Computed values

Formula & Symmetry & Case & Functional & Result \\
\hline
InGa2BSb4 & R3m & - & PET-OMat-S (machine-learned potential) & shear modulus (Hill average) 23.79 GPa; Young's modulus (Hill average) 61.26 GPa; elastic constant C11 78.40 GPa; elastic constant C12 30.10 GPa; elastic constant C13 28.68 GPa; elastic constant C33 103.6 GPa \\
CuSnSb2 & I-42d & under 1.5 GPa & r2SCAN meta-GGA & volume 28.8 Å³ per atom \\